| formula | symmetry | case | theory | remark | result |
|---|---|---|---|---|---|
| an isolated pair of neutral Ni and Pt atoms | - | lowest electronic state found, relative to the separate atoms | scalar-relativistic r2SCAN | not checked against measurements | interaction energy at a separation of 0.35 Å 7707.4 eV; interaction energy at a separation of 0.4 Å 5218.8 eV; interaction energy at a separation of 0.45 Å 3661.8 eV; interaction energy at a separation of 0.5 Å 2634.9 eV; interaction energy at a separation of 0.6 Å 1398.0 eV; interaction energy at a separation of 0.7 Å 757.7 eV |
| reaction NbCp(CO)4(g) + 2 SiCl4(g) + 29/6 H2(g) → NbSi2(s) + 5/3 CH3CCH(g) + 4 CO(g) + 8 HCl(g) | - | - | r2SCAN+rVV10//rev-vdW-DF2 | this method missed its lab check, putting depositions too far uphill | reaction energy without zero-point or thermal corrections 10.99 eV; thermodynamic driving force as ΔG of reaction at 200 °C, each gas at 1 bar 6.26 eV; thermodynamic driving force as ΔG of reaction at 300 °C, each gas at 1 bar 5.31 eV; thermodynamic driving force as ΔG of reaction at 400 °C, each gas at 1 bar 4.38 eV |
| gas-phase reaction InMe2(StBu) → InMe2(SH) + Me2C=CH2 | - | - | transition-state theory on ωB97M(2)//PBE0-D3(BJ) | not checked against measurements | log10 of the HPL rate constant k∞ in s⁻¹ at 200 °C -13.1; log10 of the HPL rate constant k∞ in s⁻¹ at 300 °C -8.2; log10 of the HPL rate constant k∞ in s⁻¹ at 400 °C -4.8 |
| AlHF(a) → AlH(a) + F(a) on the Rh(111) facet | - | - | rev-vdW-DF2 | this method puts whole depositions too far uphill; a bond is so stretched that an adsorbate may be little more than its pieces | ΔE_rxn (species adsorbed separately) 2.23 eV |
| cubic cobalt monosilicide | P2_13, #198 | freestanding 0.62 nm (110) film, 12 atomic layers, both faces Si-terminated and cut 0.58 Å above the next Co/Si layer | PBEsol on rescaled r2SCAN geometries | not checked against measurements | energy per atom relative to the bulk crystal at 0 K 0.504 eV/atom; excess energy per unit nominal surface area at 0 K 2.38 J m⁻² |
| thermal ALD of Al3Ti on Al-terminated Al3Ti(110) from Ti(N(CH3)2)2Cl2, then Al(C2H5)3 | - | doses: 10 Pa for 2 s then 100 Pa for 10 s, with 5 s purges | a mean-field microkinetic model on optB88-vdW//rev-vdW-DF2 (worse than guessing on published processes) | this model missed its lab check; growth from the precursor alone may be false; the model has no sink for the precursor's carbon, so any that stays limits growth; saturation is unsure, as dense layers rebuild the surface; no growth of Al3Ti, with solid C favoured; that may be false, as this functional puts deposition too far uphill; the co-reactant alone keeps depositing its own metal; the precursor alone deposits more if its residues can form a compound; not yet steady | net growth per cycle (GPC) of Al at 400 °C 0.15 atoms/nm²; net growth per cycle (GPC) of Ti at 400 °C 0.00 atoms/nm² |
| cubic carbon | Fd-3m, #227 | point defect Zn_C, charge -2, no free-carrier scattering, 1e20 defects/cm³ | HSE06 (partly with r2SCAN force constants) + T-matrix and Boltzmann transport | the same calculation in r2SCAN missed its lab check on dopants that give free carriers; from a small supercell, whose images affect the defect strongly | lattice thermal conductivity κL at 300 K in the mass-only approximation for defect scattering 694 W/(m K); κL (300 K, defect IFC perturbation only) 1090 W/(m K) |
| In-Ga-O in the amorphous phase (In:Ga at. ratio 1:5) | - | Ga atom (bonded to 5 O at 1.88 to 1.93 Å), defect-free, quenched sample 1 | r²SCAN | such values missed their lab check; a learned potential made the glass | C_Q(⁷¹Ga) -12.3 MHz; electric field gradient asymmetry parameter 0.74 |